First-principles data

r²SCAN predicts that tetragonal Ru₂GdSiP (I4mm, #107) has a Ru NQCC (absolute value) of 29.4 MHz, a maximum ruthenium nuclear quadrupole resonance (NQR) frequency of 8.46 MHz, a Si-site V_zz of 2.99 ×10²¹ V/m², an electric field gradient asymmetry η at the silicon nucleus of 0.00, a P-site V_zz of 2.56 ×10²¹ V/m² and an electric field gradient asymmetry η at the phosphorus nucleus of 0.00.
r²SCAN gives tetragonal ZrLaGe (I4/mmm, #139) a Zr NQCC (absolute value) of 22.7 MHz, a maximum zirconium nuclear quadrupole resonance (NQR) frequency of 6.73 MHz, a Ge-site V_zz of -0.24 ×10²¹ V/m², an electric field gradient asymmetry η at the germanium nucleus of 0.00, a Ge NQCC (absolute value) of 1.15 MHz and a maximum germanium nuclear quadrupole resonance (NQR) frequency of 0.192 MHz.
r²SCAN predicts that trigonal ScPbAgF₆ (P3̄1c, #163) has a Sc NQCC (absolute value) of 2.91 MHz, a maximum scandium nuclear quadrupole resonance (NQR) frequency of 0.623 MHz, a F-site V_zz of -4.10 ×10²¹ V/m² and an electric field gradient asymmetry η at the fluorine nucleus of 0.65.
r²SCAN gives tetragonal Ru₅TaSc₂Si₂ (P4/mbm, #127) a Ta NQCC (absolute value) of 265 MHz, a maximum tantalum nuclear quadrupole resonance (NQR) frequency of 56.8 MHz, a Si-site V_zz of 0.17 ×10²¹ V/m² and an electric field gradient asymmetry η at the silicon nucleus of 0.29.
r²SCAN gives SrCaBiAmO6 (P-1) a Ca NQCC (absolute value) of 3.70 MHz and a maximum calcium nuclear quadrupole resonance (NQR) frequency of 0.779 MHz.
r²SCAN predicts that tetragonal InRh₂Ta₂Sb (I4̄2d, #122) has a Sb NQCC (absolute value) of 16.8 MHz and a maximum antimony nuclear quadrupole resonance (NQR) frequency of 5.03 MHz.
r²SCAN+rVV10 predicts that RbTiSe2S (P-1) has a Ti NQCC (absolute value) of 19.4 MHz, a maximum titanium nuclear quadrupole resonance (NQR) frequency of 4.12 MHz, a S-site V_zz of 1.51 ×10²¹ V/m², an electric field gradient asymmetry η at the sulfur nucleus of 0.59, a S NQCC (absolute value) of 2.53 MHz and a maximum sulfur nuclear quadrupole resonance (NQR) frequency of 1.34 MHz.
r²SCAN predicts that tetragonal Zn₂Ni₉Co (P4/mmm, #123) has a Zn NQCC (absolute value) of 0.579 MHz and a maximum zinc nuclear quadrupole resonance (NQR) frequency of 0.174 MHz.
r²SCAN predicts that Sc3Ni2In3 (P-62m) has a Ni NQCC (absolute value) of 17.6 MHz, a maximum nickel nuclear quadrupole resonance (NQR) frequency of 8.81 MHz, an In-site V_zz of -10.9 ×10²¹ V/m², an electric field gradient asymmetry η at the indium nucleus of 0.49, an In NQCC (absolute value) of 204 MHz and a maximum indium nuclear quadrupole resonance (NQR) frequency of 33.4 MHz.
r²SCAN predicts that trigonal MoNbAgO₆ (P3̄1c, #163) has an O NQCC (absolute value) of 1.65 MHz and a maximum oxygen nuclear quadrupole resonance (NQR) frequency of 0.479 MHz.
r²SCAN gives orthorhombic Sn₂AlSr₂ (Ibam, #72) an Al NQCC (absolute value) of 4.12 MHz, a maximum aluminum nuclear quadrupole resonance (NQR) frequency of 1.22 MHz, a Sn-site V_zz of -3.11 ×10²¹ V/m² and an electric field gradient asymmetry η at the tin nucleus of 0.86.
r²SCAN gives tetragonal ZnAu₂Ta (P4/mmm, #123) a Zn NQCC (absolute value) of 0.806 MHz and a maximum zinc nuclear quadrupole resonance (NQR) frequency of 0.242 MHz.
r²SCAN+rVV10 gives CaCl2·4H2O (P21/c) a Cl NQCC (absolute value) of 3.62 MHz and a maximum chlorine nuclear quadrupole resonance (NQR) frequency of 1.90 MHz.
r²SCAN+rVV10 predicts that RbBaTaS4 (P21/m) has a Ba NQCC (absolute value) of 32.2 MHz, a maximum barium nuclear quadrupole resonance (NQR) frequency of 18.3 MHz, a Ta-site V_zz of -10.1 ×10²¹ V/m², an electric field gradient asymmetry η at the tantalum nucleus of 0.23, a Ta NQCC (absolute value) of 772 MHz and a maximum tantalum nuclear quadrupole resonance (NQR) frequency of 165 MHz.
r²SCAN predicts that tetragonal OsMnEuP₂ (I4̄m2, #119) has a Mn NQCC (absolute value) of 25.5 MHz, a maximum manganese nuclear quadrupole resonance (NQR) frequency of 7.59 MHz, a P-site V_zz of -1.27 ×10²¹ V/m² and an electric field gradient asymmetry η at the phosphorus nucleus of 0.97.
r²SCAN predicts that orthorhombic MoNbTi₂ (Cmcm, #63) has a Nb NQCC (absolute value) of 40.2 MHz, a maximum niobium nuclear quadrupole resonance (NQR) frequency of 6.53 MHz, a Mo-site V_zz of 10.2 ×10²¹ V/m², an electric field gradient asymmetry η at the molybdenum nucleus of 0.47, a Mo NQCC (absolute value) of 5.42 MHz and a maximum molybdenum nuclear quadrupole resonance (NQR) frequency of 1.56 MHz.
r²SCAN+U+rVV10 gives CoSb2F8 (C2/m) a Sb NQCC (absolute value) of 474 MHz and a maximum antimony nuclear quadrupole resonance (NQR) frequency of 138 MHz.
r²SCAN predicts that hexagonal CuSrAs (P6₃/mmc, #194) has a Cu NQCC (absolute value) of 57.5 MHz, a maximum copper nuclear quadrupole resonance (NQR) frequency of 28.8 MHz, an As-site V_zz of -4.30 ×10²¹ V/m², an electric field gradient asymmetry η at the arsenic nucleus of 0.00, an As NQCC (absolute value) of 32.3 MHz and a maximum arsenic nuclear quadrupole resonance (NQR) frequency of 16.2 MHz.
r²SCAN gives trigonal TiZrCSb (P3̄m1, #164) a Ti NQCC (absolute value) of 7.05 MHz, a maximum titanium nuclear quadrupole resonance (NQR) frequency of 1.51 MHz, a Sb-site V_zz of -24.0 ×10²¹ V/m², an electric field gradient asymmetry η at the antimony nucleus of 0.00, a Sb NQCC (absolute value) of 315 MHz and a maximum antimony nuclear quadrupole resonance (NQR) frequency of 94.5 MHz.
r²SCAN+rVV10 predicts that tetragonal ScCu₂Bi₂O₄S₂ (I4/mmm, #139) has a Cu NQCC (absolute value) of 15.3 MHz, a maximum copper nuclear quadrupole resonance (NQR) frequency of 7.64 MHz, a Sc-site V_zz of 0.04 ×10²¹ V/m², an O-site V_zz of -4.78 ×10²¹ V/m², an electric field gradient asymmetry η at the oxygen nucleus of 0.85 and an O NQCC (absolute value) of 2.96 MHz.
r²SCAN predicts that orthorhombic PtNiCoV (Pmmm, #47) has a Co NQCC (absolute value) of 29.3 MHz, a maximum cobalt nuclear quadrupole resonance (NQR) frequency of 5.79 MHz, a Ni-site V_zz of 1.08 ×10²¹ V/m², an electric field gradient asymmetry η at the nickel nucleus of 0.13, a Ni NQCC (absolute value) of 4.22 MHz and a maximum nickel nuclear quadrupole resonance (NQR) frequency of 2.12 MHz.
r²SCAN predicts that rhombohedral BiCaSr₂O₆ (R3̄, #148) has a Ca NQCC (absolute value) of 1.75 MHz, a maximum calcium nuclear quadrupole resonance (NQR) frequency of 0.376 MHz, a Bi-site V_zz of 0.50 ×10²¹ V/m², an electric field gradient asymmetry η at the bismuth nucleus of 0.00, a Bi NQCC (absolute value) of 5.15 MHz and a maximum bismuth nuclear quadrupole resonance (NQR) frequency of 0.858 MHz.
r²SCAN gives GdPuMn2As2O2 (P4mm) a Mn NQCC (absolute value) of 16.5 MHz, a maximum manganese nuclear quadrupole resonance (NQR) frequency of 4.81 MHz, an O-site V_zz of -0.75 ×10²¹ V/m², an electric field gradient asymmetry η at the oxygen nucleus of 0.28, an O NQCC (absolute value) of 0.464 MHz and a maximum oxygen nuclear quadrupole resonance (NQR) frequency of 0.137 MHz.
r²SCAN gives orthorhombic CaSr₃Ge₂ (Ibam, #72) a Ge NQCC (absolute value) of 6.93 MHz and a maximum germanium nuclear quadrupole resonance (NQR) frequency of 1.15 MHz.